{"formula": "Si on Hf's site in a stack of monoclinic HfO2(010) between W(110) electrodes with 5.6 more O per nm²", "case": "2.0 Å from the electrode's outer plane at interface 1, at a site bonded to 6 O, 9.4×10¹³ per cm²", "xc": "DFT-PBEsol", "remark": "one site in one model; includes another atom's leaving its site; includes a wider rearrangement of the stack; not checked against measurements", "defect formation energy (DFE) at the electrode E_F for Si and Hf(hcp) reservoirs [eV]": 2.87}
{"formula": "interstitial H in a stack of orthorhombic Hf0.5Zr0.5O2 between TiN(111) electrodes", "case": "1.8 Å from the electrode's outer plane at interface 2, 6.3×10¹³ per cm²", "xc": "LAK", "remark": "one site in one model; far spins add noise; not checked against measurements", "ΔE_f at the gate-electrode Fermi level, H2 molecules as reference [eV]": -0.68}
{"formula": "F_O substitutional defect in the TiN(001)/m-HfO2(010)/TiN(001) heterostructure", "case": "7.3 Å from the electrode's outer plane at interface 1, in the monoclinic HfO2, at a site bonded to 3 Hf, 9.4×10¹³ per cm²", "xc": "LAK", "remark": "one site in one model; not checked against measurements", "formation energy with the electron reservoir at the electrode Fermi level and F2 and O2 molecules as the atomic reservoirs [eV]": 0.58}
{"formula": "N_i in a supercell of m-ZrO2(010) between TiN(001) electrode slabs with an added 5.5 O per nm²", "case": "0.7 Å from the electrode's outer plane at interface 1, 9.2×10¹³ per cm²", "xc": "DFT (r2SCAN)", "remark": "one site in one model; includes a wider rearrangement of the stack; not checked against measurements", "ΔE_f at the gate-electrode Fermi level, N2 molecules as reference [eV]": 1.22}
{"formula": "V_O defect in the TaN(001)–m-HfO2(001)–TaN(001) sandwich", "case": "7.6 Å from the electrode's outer plane at interface 1, in the monoclinic HfO2, at a site bonded to 3 Hf, 7.5×10¹³ per cm²", "xc": "LAK", "remark": "one site in one model; not checked against measurements", "ΔE_f at the gate-electrode Fermi level, O2 molecules as reference [eV]": 6.71, "reaction energy for O scavenging from this site by the electrode, interstitial incorporation in its interior (negative = exothermic) [eV]": 4.58, "ΔE_scav for O from this site into a N vacancy already present in the electrode (< 0 favourable) [eV]": 4.53, "ΔE for O transfer from this site to the nearest interface (negative = exothermic) [eV]": 0.48}
{"formula": "La replacing Hf in the Ti3AlC(001)/m-HfO2(001)/Ti3AlC(001) MIM stack", "case": "2.8 Å from the electrode's outer plane at interface 1, at a site bonded to 6 O, 7.5×10¹³ per cm²", "xc": "DFT (r2SCAN)", "remark": "one site in one model; far spins add noise; not checked against measurements", "defect formation energy at the Fermi energy of the electrode relative to double-hcp lanthanum and hcp hafnium [eV]": -0.57}
{"formula": "O vacancy in a stack of orthorhombic Hf0.5Zr0.5O2 between W(001) electrodes with 6.0 more O per nm²", "case": "8.9 Å from the electrode's outer plane at interface 2, in the orthorhombic Hf0.5Zr0.5O2, at a site bonded to 2 Hf + 1 Zr, 7.5×10¹³ per cm²", "xc": "DFT (r2SCAN)", "remark": "one site in one model; includes a wider rearrangement of the stack; not checked against measurements", "ΔE_f at the gate-electrode Fermi level, O2 molecules as reference [eV]": 5.75, "reaction energy for O scavenging from this site by the electrode, interstitial incorporation in its interior (negative = exothermic) [eV]": 5.64, "ΔE for O transfer from this site to the nearest interface (negative = exothermic) [eV]": 2.50}
{"formula": "N on O's site in a stack of amorphous Al2O3 between Mo(110) electrodes with 6.2 more O per nm²", "case": "1.0 Å from the electrode's outer plane at interface 1, at a site bonded to 1 Al + 3 Mo, 8.9×10¹³ per cm²", "xc": "DFT-PBEsol", "remark": "one site in one model; the defect moves or rebonds away from this site; includes a wider rearrangement of the stack; not checked against measurements", "formation energy with the electron reservoir at the electrode Fermi level and N2 and O2 molecules as the atomic reservoirs [eV]": 2.01}
{"formula": "interstitial O in a stack of monoclinic HfO2(010) between Mo(110) electrodes with 5.6 more O per nm²", "case": "10.1 Å from the electrode's outer plane at interface 1, in the monoclinic HfO2, 9.4×10¹³ per cm²", "xc": "LAK", "remark": "one site in one model; the defect moves or rebonds away from this site; includes a wider rearrangement of the stack; a lone defect's would differ; only one void was searched; not checked against measurements", "ΔE_f at the gate-electrode Fermi level, O2 molecules as reference [eV]": -1.56}
{"formula": "F on O's site in a stack of amorphous SiO2 between Ru(0001) electrodes with 1.1 more O per nm²", "case": "7.2 Å from the electrode's outer plane at interface 1, in the amorphous SiO2, at a site bonded to 2 Si, 10.5×10¹³ per cm²", "xc": "DFT (r2SCAN)", "remark": "one site in one model; not checked against measurements", "formation energy with the electron reservoir at the electrode Fermi level and F2 and O2 molecules as the atomic reservoirs [eV]": 1.86}
{"formula": "F_O substitutional defect in an Ru(0001)/amorphous Al2O3/Ru(0001) metal-insulator-metal stack", "case": "8.2 Å from the electrode's outer plane at interface 1, in the amorphous Al2O3, at a site bonded to 3 Al, 10.5×10¹³ per cm²", "xc": "LAK", "remark": "one site in one model; includes another atom's leaving its site; includes a wider rearrangement of the stack; far spins add noise; not checked against measurements", "formation energy with the electron reservoir at the electrode Fermi level and F2 and O2 molecules as the atomic reservoirs [eV]": -2.83}